First-principles data

We ran HSE on a (0001) slab of NiO₃Sn in R-3, rhombohedral (slab thickness = 9.2 Å) and found that its calculated energy gap is 2.4 eV.